Computed values

r²SCAN predicts that TiZrSr$_{2}$N$_{4}$ in P4mm, #99 (on the lattice of Ba2ZrTiN4) (remark: doubtful: two programs disagree under PBEsol) has a static dielectric constant of 38.8. GGA-PBEsol predicts that vacancy-ordered double perovskite SnRb$_{2}$Cl$_{6}$ has a static dielectric constant of 7.6. GGA-PBEsol gives NbTaK$_{2}$O$_{6}$ in Imm2, #44 (+1% biaxial strain in the (010) plane) a static dielectric constant of 67.9. Experiment gives KTa0.50Nb0.50O3 (alloy) a static permittivity of 290 (at 12.5 GHz, 350 nm film on R-plane sapphire, resonant cavity). GGA-PBEsol gives AgSnGaF6 in P3 (+3% biaxial strain in the (0001) plane) a static dielectric constant of 18.9. r²SCAN predicts that Bi$_{4}$O$_{7}$ in P$\bar{1}$, #2 (+1.5% biaxial strain in the (100) plane) has a static dielectric constant of 37.6. GGA-PBEsol predicts that ZnGaAlO$_{4}$ in R3m, #160 has a static dielectric constant of 13.9. r²SCAN gives SrB$_{2}$PtO$_{6}$ in R$\bar{3}$, #148 (+2% biaxial strain in the (11-20) plane) a static dielectric constant of 8.6. r2SCAN+D3(BJ)-ATM predicts that RbSiH$_{2}$ in C2, #5 (+2% biaxial strain in the (100) plane) has a static dielectric constant of 5.4.